Computed values

compound; space group; functional; theoretical 1L band gap [eV]; theoretical minimum vertical band gap of the free-standing layer [eV]
C18H12N2O4Zn; P-1; r²SCAN+rVV10; 2.60; 2.60